Calculations on CsSeO₄ (I4₁/amd) with GGA-PBE (remark: doubtful: it includes the strain energy of another functional's geometry) yield a formation energy per atom of -0.84 eV per atom.

Calculations on GaAlAs2 (Cm) with HSE06@PBE yield a theoretical bandgap energy of 1.65 eV.

With GGA-PBEsol, we obtain for PtNiGe₂ (P2₁/m) a lattice parameter a of 5.454 Å, a cell parameter along the b axis of 3.596 Å, a c-axis length of 5.994 Å, a density ρ of 11.27 g/cm^3, a mean NN distance of 2.390 Å and an angle β between the conventional lattice vectors a and c of 90.10 degrees.

Calculations on the (0001) surface of β-Si3N4 (P63/m) (4.4 Å film) with GGA-PBEsol yield an ionisation energy of 5.90 eV.

With GGA-PBEsol, we obtain for the (11-20) facet of In₂GaAs₃ (P3m1) (t_film = 4.2 Å) an ionisation energy of 5.17 eV.

Calculations on wurtzite AlP with HSE yield a theoretical bandgap energy of 2.68 eV. In experiments on AlP (zincblende, F-43m), the band gap is 2.45 eV (298 K, indirect).

Calculations on the (010) facet of ZnSnAsP (Cc) (t_film = 12.2 Å) with r²SCAN yield a mean NN distance of 2.421 Å, a film thickness (nucleus to nucleus) of 10.64 Å and a smallest interatomic separation of 2.322 Å.

With PBE+D3, we obtain for the neutral point defect Seᵢ in In₂SeS (R3m) (vs. pure elements, 28 atoms/cell) (remark: doubtful: it includes the strain energy of another functional's geometry) an E_f of 1.48 eV.